Calculated properties

1. AsTe (Fm-3m), -0.5% uniaxial strain along [001]: OFR2 volume 25.0 Å³/atom
2. Ni2Ru3Mo (Amm2, no. 38): MACE-MPA-0 (machine-learned potential) volume 13.3 Å³/atom
3. IrTi5 (Cmmm, no. 65): HSE06 calculated band gap 0.00 eV
4. Sc2InGa2N5 (I4mm): SOGGA11 CBM effective mass 0.30 m_e
5. Al5InP6 (C222, no. 21), -2.25% biaxial strain in the (001) plane: r²SCAN+D3(BJ) m_h* (harmonic average over directions) 0.376 m_e, strain energy 9.174 meV atom⁻¹, half-trace of the in-plane stress tensor (compression negative) -3.176 GPa
6. AlIn6P3As4 (R3m, no. 160): MACE-MPA-0 (machine-learned potential) heat of formation -0.06 eV per atom
7. Cd2SiGeP3As (P1, no. 1): LDA calculated minimum direct energy gap 1.057 eV
8. Zr2HfS3Se3 (R3, no. 146): rev-vdW-DF2 volume 23.7 Å³/atom
9. Pt4GeTe5 (R-3m, no. 166): PBEsol (remark: without LO-TO splitting) highest Γ-point phonon frequency 147 cm-1
10. NbTa2PO10 (Cm, no. 8): PBEsol heat of formation -2.61 eV per atom
11. Bi2NiCoZr2 (P-4m2, no. 115): MACE-MPA-0 (machine-learned potential) lowest optical-branch frequency at the BZ center (negative for an imaginary mode) 78.36 cm-1
12. Zn2LuYP2O2 (P2/m, no. 10): r2SCAN calculated minimum direct energy gap 1.456 eV